Simulation summary

Calculations on F on O's site next to Nb on Hf's site in monoclinic HfO2 (P21/c) (charge +1, spin 1/2, on the O site with 3 Hf at a mean 2.08 Å, about C1 symmetry, nucleus: O with 1 Nb at 2.14 Å and 3 Hf at 2.14 to 2.26 Å, 2.14 Å from the atom with the most spin) with PBEsol on HSE06 geometries yield a ¹⁷O hyperfine coupling (Axx + Ayy + Azz)/3 of 0.94 MHz, an axial component of the ¹⁷O hyperfine tensor, (A∥ − A_iso)/2 of -4.61 MHz, a CQ(¹⁷O) of -1.04 MHz and a net unpaired spin inside the atomic Voronoi polyhedron of 0.038 electrons.
With hybrid DFT (HSE06), we obtain for a Nb-on-Mg substitution (Nb_Mg) in B1 magnesium oxide (charge +1, spin 1, about D4h symmetry, nucleus: O with 5 Mg at 2.06 to 2.13 Å and 1 Nb at 2.18 Å, 2.18 Å from the atom with the most spin, mean of 2 alike) a ¹⁷O hyperfine coupling (Axx + Ayy + Azz)/3 of -0.60 MHz, an axial component of the ¹⁷O hyperfine tensor, (A∥ − A_iso)/2 of 3.24 MHz, a CQ(¹⁷O) of -1.06 MHz, a quadrupolar asymmetry parameter ηQ of 0.00, a net unpaired spin inside the atomic Voronoi polyhedron of 0.097 electrons and a l = 1 component of the spin population in the atom's PAW sphere of 0.037 electrons.
With DD-PBE0 on HSE06 geometries, we obtain for C on O's site next to Si on Hf's site in HfZrO4 (Pc) (polar orthorhombic phase, Hf and Zr in alternate (001) planes, charge -1, spin 1/2, on the O site with 2 Hf and 2 Zr at a mean 2.19 Å, about C1 symmetry, nucleus: O with 2 Zr at 2.03 to 2.12 Å and 1 Hf at 2.04 Å, 2.48 Å from the atom with the most spin) (remark: this charge is never the stable one) a ¹⁷O hyperfine coupling (Axx + Ayy + Azz)/3 of -41.2 MHz, an axial component of the ¹⁷O hyperfine tensor, (A∥ − A_iso)/2 of -9.83 MHz, a CQ(¹⁷O) of -0.87 MHz and a net unpaired spin inside the atomic Voronoi polyhedron of 0.067 electrons.
With DD-PBE0 on HSE06 geometries, we obtain for a Ge–Ti defect pair (Ge_Zr–Ti_Zr) in m-zirconia (charge +1, spin 1/2, about C1 symmetry, nucleus: O with 3 Zr at 2.12 to 2.22 Å and 1 Ti at 2.37 Å, 2.51 Å from the atom with the most spin) (remark: a lower, rearranged state exists) a ¹⁷O hyperfine coupling (Axx + Ayy + Azz)/3 of -5.22 MHz, an axial component of the ¹⁷O hyperfine tensor, (A∥ − A_iso)/2 of -3.56 MHz, a CQ(¹⁷O) of -0.96 MHz and a net unpaired spin inside the atomic Voronoi polyhedron of 0.018 electrons.
With PBEsol on HSE06 geometries, we obtain for a Mg–Cu defect pair (Mg_Si–Cu_i) in alpha-quartz silica (charge +2, spin 3/2, about C1 symmetry, nucleus: O with 2 Si at 1.60 to 1.63 Å, 5.28 Å from the atom with the most spin) a ¹⁷O hyperfine coupling (Axx + Ayy + Azz)/3 of -2.06 MHz, an axial component of the ¹⁷O hyperfine tensor, (A∥ − A_iso)/2 of -7.16 MHz, a CQ(¹⁷O) of -3.88 MHz and a net unpaired spin inside the atomic Voronoi polyhedron of 0.127 electrons.
With hybrid DFT (HSE06), we obtain for a Ga–vacancy defect pair (Ga_Al–V_O) in θ-alumina (charge -1, spin 1/2, on the Al site with 4 O at a mean 1.77 Å and the O site with 3 Al at a mean 1.79 Å, about C1 symmetry, nucleus: O with 3 Al at 1.75 to 1.86 Å, 3.37 Å from the atom with the most spin) a ¹⁷O hyperfine coupling (Axx + Ayy + Azz)/3 of -34.9 MHz, an axial component of the ¹⁷O hyperfine tensor, (A∥ − A_iso)/2 of -2.35 MHz, a CQ(¹⁷O) of 4.10 MHz, a quadrupolar asymmetry parameter ηQ of 0.05, a net unpaired spin inside the atomic Voronoi polyhedron of 0.023 electrons and a Ns↑ − Ns↓ in the atom's PAW sphere of 0.004 electrons.
Calculations on P on Si's site next to interstitial H in HfSiO4 (I41/amd) (charge -1, spin 1/2, about C1 symmetry, nucleus: O with 1 P at 1.78 Å and 2 Hf at 2.09 to 2.23 Å, 1.78 Å from the atom with the most spin) with PBEsol on HSE06 geometries (remark: this charge is never the stable one) yield a ¹⁷O hyperfine coupling (Axx + Ayy + Azz)/3 of -101 MHz, an axial component of the ¹⁷O hyperfine tensor, (A∥ − A_iso)/2 of -10.8 MHz, a CQ(¹⁷O) of -4.83 MHz and a net unpaired spin inside the atomic Voronoi polyhedron of 0.090 electrons.